compound; symmetry; theory; one-dimensional root-mean-square displacement of oxygen at 298 K from r2SCAN+U [Å]; O phonon band center from r2SCAN+U [cm^-1]
Fe2Ge3Mn3O12 garnet; -; harmonic phonons (r2SCAN+U, with PBEsol+U's Born charges); 0.09; 445
Rb2V3O8; P4bm; harmonic phonons (r2SCAN+U, with PBEsol+U's Born charges); 0.145; 422